## rhombohedral lithium barium arsenide (Li4BaAs2) (space group #166)
SevenNet-l3i5 (machine-learned potential) results
average volume per atom: 20.8 A^3/atom

## monoclinic Pb7STe6 (space group #12), +1% (001) biaxial strain, out-of-plane dimension fixed
DFT-r2SCAN results
calculated VBM–CBM gap: 0.98 eV

## monoclinic ordered Sb2Se1.25S0.25Te1.5 (space group #8), ε_[100] = -1.5%, uniaxial
r2SCAN+D3(BJ) results
directional harmonic mean hole mass ⟨1/mh*⟩⁻¹: 0.339 mₑ
strain-induced change in total energy: 0.644 meV/atom
axial stress under uniaxial loading (tensile positive): -0.456 GPa

## Mn2Co3Si (space group P63/mmc)
DFT-HSE06 results
formation enthalpy: -0.32 eV per atom

## AlGa3AsSb3 (space group P3m1)
DFT-r2SCAN results
DOS within ~0.2 eV of EF: 0.025 states/eV per atom

## monoclinic CdCu2SiO2Te2 (space group #5)
SevenNet-0 (machine-learned potential) results
average volume per atom: 20.0 A^3/atom

## orthorhombic LaSeO (space group #64)
DFT-HSE06 results
optical absorption threshold at 10 per micron: 2.903 eV
reflectance (589 nm): 21.92 %
n at 589 nm: 2.761
imaginary refractive index (589 nm): 0.001
n at 193 nm: 2.417
imaginary refractive index (193 nm): 1.155

## orthorhombic Al4NP2As (space group #25)
mBEEF results
electron effective mass m*: 0.27 mₑ

## tetragonal ordered Ga0.8Al0.2As (space group #82), +0.5% isotropic strain within the (001) plane
DFT-PBEsol results
directional harmonic mean hole mass ⟨1/mh*⟩⁻¹: 0.102 mₑ
strain-induced change in total energy: 0.345 meV/atom
mean in-plane stress σ∥ (positive = tensile): 0.532 GPa

## hexagonal uranium cobalt germanide (UCo6Ge6) (space group #191)
rVV10 results
magnetic moment: 0.20 Bohr magnetons per atom

## Mg5S2SeTe2 (space group C2/m)
MACE-MPA-0 (machine-learned potential) results
remark: without LO-TO splitting
highest Γ-point phonon frequency: 281 1/cm

## monoclinic AsOF (space group #4)
rMS-RPBEl results
calculated VBM–CBM gap: 3.96 eV

## tetragonal HfPt2Ni intermetallic (space group #139)
DFT-HSE06 results
average volume per atom: 15.1 A^3/atom

## orthorhombic Sn5Si4C (space group #44)
DFT-HSE06 results
remark: doubtful: it includes the strain energy of another functional's geometry
formation enthalpy: 0.49 eV per atom

## orthorhombic ordered Ga0.25Al0.75P (space group #25), -0.75% isotropic strain within the (100) plane
GFN1-xTB (tight binding) results
average volume per atom: 21.5 A^3/atom

## cubic tin selenide (SnSe2) (space group #227), constrained to the SnS2 lattice
rSCAN results
calculated VBM–CBM gap: 0.17 eV
measured: unstrained SnSe2 (trigonal, P-3m1): band gap 0.97 eV (indirect)